{"formula": "monoclinic CdZn2HgSeTe3", "sg": "Cm, No. 8", "case": "-1% (001) biaxial strain", "xc": "Stillinger-Weber (force field)", "energy relative to the unstrained cell [meV/atom]": 1.242, "mean in-plane stress, positive in tension [GPa]": -0.672}
{"formula": "monoclinic Hf3TiO8", "sg": "C2/m, No. 12", "case": "-2.4% (001) biaxial strain", "xc": "vdW-DF", "energy relative to the unstrained cell [meV/atom]": 13.08, "mean in-plane stress, positive in tension [GPa]": -7.046}
{"formula": "Ga2AsSb", "sg": "P-4m2", "case": "+2.25% biaxial strain in the (001) plane", "xc": "r2SCAN", "energy relative to the unstrained cell [meV/atom]": 8.012, "mean in-plane stress, positive in tension [GPa]": 2.197}
{"formula": "hexagonal YHBr2", "sg": "P6_3/mmc, No. 194", "case": "-2.4% (0001) biaxial strain", "xc": "LDA", "energy relative to the unstrained cell [meV/atom]": 10.49, "mean in-plane stress, positive in tension [GPa]": -3.507}
{"formula": "tetragonal Li2O", "sg": "P4_2/mnm, No. 136", "case": "-1.5% axial strain in the [100] direction", "xc": "PBEsol+D3(BJ)", "energy relative to the unstrained cell [meV/atom]": -0.073, "uniaxial stress, positive in tension [GPa]": 0.020}
{"formula": "B1 ZnO", "case": "strained +5.4% in shear between [110] and [001]", "xc": "LDA", "energy relative to the unstrained cell [meV/atom]": 7.713, "shear stress [GPa]": 4.927}
{"formula": "tetragonal WFe3Si2", "sg": "P4/mmm, No. 123", "case": "+0.75% axial strain in the [100] direction", "xc": "SevenNet-0 (machine-learned potential)", "energy relative to the unstrained cell [meV/atom]": 0.205, "uniaxial stress, positive in tension [GPa]": 0.820}
{"formula": "orthorhombic SnGeO4", "sg": "Pmmm, No. 47", "case": "+1.5% axial strain in the [100] direction", "xc": "MACE-MPA-0 (machine-learned potential)", "energy relative to the unstrained cell [meV/atom]": 2.194, "uniaxial stress, positive in tension [GPa]": 4.154}
{"formula": "rhombohedral SrPb3S4", "sg": "R-3m, No. 166", "case": "-0.5% axial strain in the [1-100] direction", "xc": "mBEEF", "energy relative to the unstrained cell [meV/atom]": 0.187, "uniaxial stress, positive in tension [GPa]": -0.347}
{"formula": "orthorhombic WSnO4", "case": "+2.25% (100) biaxial strain", "xc": "r2SCAN+SOC", "energy relative to the unstrained cell [meV/atom]": 7.900, "mean in-plane stress, positive in tension [GPa]": 3.928}
{"formula": "rhombohedral MgCN2", "sg": "R-3m, No. 166", "case": "-0.5% (11-20) biaxial strain", "xc": "mBEEF", "energy relative to the unstrained cell [meV/atom]": 0.691, "mean in-plane stress, positive in tension [GPa]": -1.559}
{"formula": "rhombohedral CsClF6", "sg": "R-3, No. 148", "case": "+1.6% (0001) biaxial strain", "xc": "optB88-vdW", "energy relative to the unstrained cell [meV/atom]": 0.380, "mean in-plane stress, positive in tension [GPa]": 0.700}